triclinic Ca₁₆FeSi₇O₃₂ (space group P1, no. 1) by r²SCAN → mass per unit volume 3.37 g/cc, E_compound − E_competing phases 25 meV atom⁻¹, atomization energy per atom 6.09 eV per atom
triclinic MoHg₈As₇P₈ (space group P1, no. 1) by r2SCAN+rVV10 → mass per unit volume 7.09 g/cc, E_compound − E_competing phases 206 meV atom⁻¹, atomization energy per atom 2.45 eV per atom
tetragonal ordered Hg₀.₇₅Zn₀.₂₅S (space group I4̄2m, no. 121) by r2SCAN+rVV10 → mass per unit volume 6.93 g/cc, E_compound − E_competing phases 38 meV atom⁻¹, atomization energy per atom 2.40 eV per atom
orthorhombic V₈C₆Br (space group Immm, no. 71), spin-restricted by r²SCAN → mass per unit volume 5.86 g/cc, atomization energy per atom 5.90 eV per atom, total density of states (TDOS) at E_F 0.62 per eV per atom